DFT-r2SCAN gives an O atom (bonded to 2 In and 1 Ga; 2.73 Å from the defect) at two interstitial H from a split H2 (charge 0; as one H on metal and a hydroxyl; the metals nearest to either H are In at 1.9 Å, In at 2.4 Å, Ga at 2.4 Å, In at 2.5 Å and In at 2.9 Å) in amorphous In-Ga-O with In:Ga = 3:1 (remark: not checked against measurements; a learned potential made the glass; with the core hole its sign may differ) an initial-state chemical shift of the O 1s binding energy from its mean in the defect-free film of -0.38 eV and a change in the atom's initial-state O 1s binding energy on introducing the defect of -0.32 eV.
rev-vdW-DF2 gives an ordered monolayer of the amine C6H7N (R-NH2 → RNH2*, R = phenyl) on clean Pt(111) (coverage 4.28 molecules nm⁻², 2 per surface cell) (remark: this kind of calculation missed its lab check; such tilts were far too large; not every molecule is bonded to the surface) an average angle between the molecular tails and the surface normal of 49 degrees.
DFT-r2SCAN gives an O atom (bonded to 2 In and 1 Ga; 3.47 Å from the defect) at an O vacancy (charge 0; the missing O was bonded to 1 In, 1 Ga and 2 Zn; nearest metals Ga at 1.7 Å, Zn at 2.0 Å, In at 2.4 Å, Zn at 2.5 Å and Ga at 3.2 Å) in amorphous In-Ga-Zn oxide (In:Ga:Zn = 3:2:1) (remark: such values missed their lab check; a learned potential made the glass) a ¹⁷O quadrupole coupling constant (C_Q) of 3.56 MHz and an EFG asymmetry parameter η of 0.50.
harmonic transition-state theory on optB88-vdW//rev-vdW-DF2 predicts that CH2CHCH(CH2)O* → CH2CCH(CH2)O* + H* on Rh(100) (remark: the same calculation in rev-vdW-DF2 missed its lab check on barriers) has a log10 of the forward rate constant in s⁻¹ at 200 °C of 5.3, a log10 of the forward rate constant in s⁻¹ at 300 °C of 6.7, a log10 of the forward rate constant in s⁻¹ at 400 °C of 7.7 and a log10 kb (s⁻¹ per site, unit coverages) at 300 °C of 7.6.
DFT-r2SCAN gives a substitutional Mg impurity at the Zr site adjacent to a substitutional N impurity at the O site (Mg(Zr)–N(O)) in monoclinic ZrO2 (P21/c) (charge +3, on the O site with 3 Zr at 2.05 to 2.16 Å, atom: N with 2 O at 1.28 Å and 2 Zr at 2.84 to 2.91 Å, part of the defect) a ground-state Bader charge of N of 0.55 e.
B3LYP-D4/C-PCM gives the second saddle point on the path by which water cleaves the Si–O bond of the SiO2 model compound Si(OH)2F-OSiH3 in aqueous solution (1 further explicit water, in pure water, associative path; at this point: 2 H transfers) a Si-O bond distance (bond to the leaving group) of 1.759 Å and an imaginary-mode frequency νi (magnitude) of 191 cm-1.
DFT-r2SCAN gives Mo at the W(001)/TiN(001) coincidence interface (most compressed W site, solute density 1/0.80 nm⁻², coincidence cell 8:9, twist 45°, ε(TiN) = -0.2%, -0.2%) (remark: not checked against measurements; an idealized interface, with no sites tried inside the TiN) an energy change on moving the solute from a substitutional site in bulk W to the segregation site of -0.35 eV.
HISS predicts that interstitial O near the interface of SiO2 on Si0.5Ge0.5(001) strained to Si (0.1 Å into Si0.5Ge0.5 from interface 1, Si coordination 2 (charge 0) and 2 (charge -2)) (remark: one site in one model; a metastable level in HSE06; its rebonding leaves an atom further out short of a bond; the same calculation in HSE06 missed its lab check) has an E(-1/-2) − EV, with EV of Si0.5Ge0.5 of 0.77 eV.
optB86b-vdW predicts that a 5-layer stack of BN in Ab Bc Cb Ba Ac stacking (sites labeled bottom to top, uppercase for anions and lowercase for cations) (remark: not checked against measurements; this method probably binds layers somewhat too strongly) has an interlayer binding energy per van der Waals gap of 25.48 meV/Å^2.
TASK on r2SCAN geometries predicts that InGaZnO4:V (R3m, 11.1% substitution on the Zn site, [V] = 1.4×10²¹ cm⁻³) (ordered uncharged dopants in a crystal with separate gallium and zinc layers, r2SCAN-optimized lattice of the undoped material, spin-orbit effects ignored) (remark: the same calculation in HSE06 missed its lab check) has a Fermi level with the valence band maximum set to zero of 4.025 eV and an energy upshift ΔE of the fundamental absorption edge of 1.356 eV.
a mean-field microkinetic model on rev-vdW-DF2 (worse than guessing on published processes) gives the thermal ALD cycle CoH(PF3)4 / purge / CH3CH2OH / purge for Co on Co(0001) (doses: 10 Pa for 2 s then 100 Pa for 10 s, with 5 s purges) (remark: this model missed its lab check; may miss an oxide, with no Hubbard U; saturation is unsure, as dense layers rebuild the surface; no growth of Co, with solid C favoured; that may be false, as this functional puts deposition too far uphill; the precursor alone deposits more if its residues can form a compound; not yet steady) a net Co deposition per ALD cycle at 300 °C of 0.13 atoms/nm².
DFT-HSE06 predicts that a substitutional Hf impurity at the Al site adjacent to a substitutional Ti impurity at the Al site (Hf(Al)–Ti(Al)) in wurtzite AlN (P63mc) (lowest-energy configuration for each charge state) (remark: the spin is unsure; not checked against measurements) has a relaxation volume (charge state -1, electron reservoir at the VBM) of 16.2 Å3, a relaxation volume in charge state -1 with the Fermi level at the conduction band minimum of 9.2 Å3, a biaxial strain coefficient of the formation energy ((001) plane, tensile strain positive) in charge state -1, Fermi energy at the valence-band maximum of -449 meV/%, a minimum ∂E_form/∂ε over orientations, uniaxial tension along [100] with lateral relaxation, charge state -1, Fermi level at Ev of -187 meV/% and an upper limit over orientations of the formation energy vs. tensile strain slope, uniaxial stress along [100], charge -1, Fermi energy at the valence band edge of -118 meV/%.
RPBE-D3//r2SCAN+rVV10 predicts that SiH3(NMe2) adsorbed on GaAs(110), with one OH on each top Ga and one H on each top As (coverage 0.74 per nm², intact) (remark: not checked against measurements; the surface is metastable, as it has a lower form; a bond of the surface opens) has an adsorption energy (negative if bound) of -0.49 eV.
DFT-HSE06 predicts that C on Si's site in beta-Si3N4 (P63/m) (net spin 1 μB at charge -3 and 0 μB at charge -4) (remark: one charge is never the lowest (negative U); it has rearranged away from the named sites; the same atoms are lower as another defect; an unsure charge correction) has an ε(-4/-3) − Ev of 5.36 eV and an Ec − ε(-4/-3) of 0.41 eV.
DFT-r2SCAN predicts that an extra He atom in amorphous Ta36Si14N50 (in one cell, at the most stable site, with nearby atoms N 2.31, Ta 2.34, N 2.35, N 2.44, N 2.45, Ta 2.73 Å away) (remark: a most stable site has a host atom moved to another place, and a lower one may have been missed; a learned potential made the glass) has an AIM charge of He of -0.05 e, an est. partial vol. of He of 2.9 Å3 and a Δr_max over all host atoms (found for N) of 1.66 Å.
ωB97X-D3(BJ) gives the reactant complex of the gas-phase protolysis MoH2(EtCp)2 + HCOOH → MoH2(EtCp)(HCOO) + EtCpH (singlet; EtCpH: 1-ethylcyclopentadiene) a ΔS(298 K, 1 bar) relative to separated reactants of -160.6 J/(mol K) and a sum of Hirshfeld charges on the atoms of the first reactant of 0.07 e.
DFT-PBEsol predicts that a 4-atom Bi cluster on Al(111) (unreacted with the surface) (remark: the same calculation in r2SCAN+rVV10 missed its lab check) has an energy change on going from the flat-lying to the heaped or upright form of 0.66 eV.
DD-RSH-CAM gives an interstitial Pd atom (Pd(i)) in ordered AlSb0.125As0.875 (F-43m) (alloy with ordered site occupancies) a shortest Pd–As separation, defect charge +1 of 2.50 Å and a shortest Pd–As separation, defect charge 0 of 2.56 Å.
r2SCAN+rVV10 gives an unsupported (101) nanosheet comprising 8 cationic layers of orthorhombic Pca21-Hf0.5Zr0.5O2 (polar axis: c, ordering: alternate Hf/Zr planes, surface substitution: O → NH, count on each face: 3 per 37 Å² cell) (remark: not checked against measurements; it may have no barrier to the lower form; only metastable) a polar cation shift u⊥ w.r.t. anions (film center, toward the + face) of 0.055 Å.
G0W0@ωB97X-D3(BJ)//ωB97X-D3(BJ) predicts that gaseous BMeCl (name: chloro(methyl)boron) (remark: not checked against measurements) has an EB of occupied level 7 (numbered from the HOMO, degenerate levels grouped) of 14.9 eV, an EB of occupied level 8 (numbered from the HOMO, degenerate levels grouped) of 15.1 eV, an EB of occupied level 9 (numbered from the HOMO, degenerate levels grouped) of 16.3 eV, an EB of occupied level 10 (numbered from the HOMO, degenerate levels grouped) of 16.7 eV, an EB of occupied level 11 (numbered from the HOMO, degenerate levels grouped) of 23.3 eV and an EB of occupied level 12 (numbered from the HOMO, degenerate levels grouped) of 26.0 eV.
r2SCAN ΔSCF on r2SCAN+rVV10 geometries gives a C atom (in C12H29N3Ta; bonded to 3 H and C; 1.6 Å above the adsorbate-free surface's top heavy atom; one of 2 alike) of reacted Ta(NtBu)(NEt2)3 (split into C12H29N3Ta (on Si) and C4H10N (on Si)) on adsorbate-free Si(100) with buckled Si-Si dimers in a p(2×2) arrangement (at a coverage of 0.42/nm²) (remark: not checked against measurements; other products may be lower) a core-level C 1s binding-energy shift (relative to C bonded to 3 H and C in gaseous Ta(NtBu)(NEt2)3, C-C 1.53 Å) of -0.10 eV, an initial-state part of the C 1s shift (relative to C bonded to 3 H and C in gaseous Ta(NtBu)(NEt2)3, C-C 1.53 Å) of 1.46 eV and a final-state (screening) part of the C 1s shift (relative to C bonded to 3 H and C in gaseous Ta(NtBu)(NEt2)3, C-C 1.53 Å) of -1.56 eV.
transition-state theory on r2SCAN+rVV10 gives the reaction In-O + NH3 → In-NH2 + H-O of one molecule with one In-O bond in amorphous InGaZnO4 (at one 2.27 Å bond picked for a low product, with the attacked In bonded to 5 O, and the leaving O to 1 Ga, 2 Zn and 1 In at angles of 90°, 95° and 118° to the bond) (remark: not checked against measurements; a learned potential made the glass; other bonds change too; may be several orders of magnitude too high; the search is unsure in glasses with a metal; includes the molecule's move from another atom, where it may react more easily; the attacked bond doesn't fully break; no tunnelling or back reaction) a lg k at 25 °C (rate constant k in s⁻¹, reactant molecule already beside the bond) of -18.4.
HSE06-D3(BJ)//r2SCAN+rVV10 predicts that the reaction O-H* + SiH(NMe2)3 → O-SiH(NMe2)2* + HNMe2 (first ligand exchange) on hydroxylated wurtzite ZnO(10-10) with 3.0 terminal OH, 3.0 bridging OH and 3.0 H2O per nm² (A = 1.34 nm² per surface cell) (remark: not checked against measurements) has a precursor-state adsorption energy before reaction (negative = bound) of -0.81 eV, a reaction energy from separated reactants to separated products of -0.36 eV and an E(separated products, best site found) − E(separated reactants) of -1.15 eV.
HSE06 on r2SCAN geometries predicts that an O atom (bonded to 3 In and 1 Zn at 1.92 to 2.20 Å) in amorphous In-Zn oxide (In:Zn = 5:1) (defect-free, quenched sample 6) (remark: such values missed their lab check; a learned potential made the glass) has a ¹⁷O quadrupole coupling constant (C_Q) of 2.17 MHz.